DFT results

GGA-PBEsol run on Ge2La2Sn [#127] finished: energy of formation = -0.85 eV/atom
DFT-LDA run on ordered Hf0.5Zr0.25Ti0.25Se2 [#3], 2D form, 1-layer-thick film (remark: doubtful: it includes the strain energy of another functional's geometry) finished: energy of formation = -1.26 eV/atom
HSE run on CrMn8Ti6V [#139] (remark: doubtful: it includes the strain energy of another functional's geometry) finished: energy of formation = 0.65 eV/atom
r2SCAN+SOC run on ordered Hf0.875Ti0.125C [#12] (remark: doubtful: it includes the strain energy of another functional's geometry) finished: energy of formation = -1.11 eV/atom
optB88-vdW run on Sc8Si [#139] (remark: doubtful: it includes the strain energy of another functional's geometry) finished: energy of formation = -0.12 eV/atom
PET-OMAD-S (machine-learned potential) run on P3S6Sb [#26] (remark: doubtful: it includes the strain energy of another functional's geometry) finished: energy of formation = -0.12 eV/atom
PET-MAD-S 1.6 (machine-learned potential) run on MgLaAgIn [F-43m] finished: energy of formation = -0.40 eV/atom
GGA-PBEsol run on La2CdZnSbPO2 [I212121] finished: energy of formation = -1.80 eV/atom
MACE-MPA-0 (machine-learned potential) run on Fe2P-type GePd2 finished: energy of formation = -0.54 eV/atom
HSE run on K2NiF4-type Ca2SiO4 [I4/mmm] finished: energy of formation = -2.99 eV/atom; vs experimental value: Ca2SiO4 (phase not stated): formation enthalpy = -538 kcal/mol (298 K)
r²SCAN run on Au4CeGaZn [#119] (remark: doubtful: the cells may be in different spin or electronic states, so their differences needn't come from the stated change) finished: energy of formation = -0.50 eV/atom
r2SCAN+rVV10 run on As2AuPdSr [#129] finished: energy of formation = -0.73 eV/atom
r2SCAN+rVV10 run on Cu2Mg3Y2 [#65] finished: energy of formation = -0.16 eV/atom
HSE run on Ba2CoGa4Ni [#2] (remark: doubtful: it includes the strain energy of another functional's geometry) finished: energy of formation = -0.29 eV/atom
GGA-PBEsol run on La2O6ScY [#146] finished: energy of formation = -3.48 eV/atom
GGA-PBEsol run on MgTe4Y2 [#12] finished: energy of formation = -1.25 eV/atom